DFT results

| compound | space group | system | theory | remark | result |
|---|---|---|---|---|---|
| K2Cu5Te5 | Cmcm | relaxed using the r2SCAN functional, a the shortest axis and c the longest | DFT-HSE06 | without dispersion, so weakly bound layers or chains may lie too far apart | product ρλ of resistivity and mean free path (constant mean free path, along a) 18.8 ×10⁻¹⁶ Ω m²; product ρλ of resistivity and mean free path (constant mean free path, along b) 5490 ×10⁻¹⁶ Ω m²; product ρλ of resistivity and mean free path (constant mean free path, along c) 200 ×10⁻¹⁶ Ω m²; product ρλ of resistivity and mean free path (constant mean free path, from the conductivity's mean over directions) 51.4 ×10⁻¹⁶ Ω m² |
| TiSi2 | Fddd | N in an interstitial position (N_{i}), lowest-energy site, N coordinated by 2 Si and 1 Ti, relative to gas-phase N2 | PBEsol on rescaled r²SCAN geometries | not checked against measurements | solution energy (without zero-point energy) 0.49 eV; solution energy (with zero-point energy from r2SCAN) 0.53 eV |